Computed values

Calculations on the Hᵢ defect in Ni1 Si1 (space group Pnma, orthorhombic) (MnP-type structure, 96-site supercell) with DFT (r2SCAN) yield a partial charge on hydrogen from Bader analysis of -0.27 e, a d_min(H-Ni) of 1.67 angstrom, a coordination number of H of 5, a relaxation volume ΔV_rel of 3.1 Å^3, a minimum elastic dipole eigenvalue P_min of 2.1 eV and a second-highest elastic dipole eigenvalue of 4.0 eV.
With DFT (r2SCAN), we obtain for substitutional hydrogen on an oxygen site, H_O, in amorphous indium gallium zinc oxide (In:Ga:Zn = 1:2:1) (charge 0, H coordinated by Zn at 1.68 Å and In at 2.02 Å, nearest-neighbour O of H at 2.69 Å) (remark: a learned potential made the glass) a net atomic charge of H from Bader analysis of -0.44 e.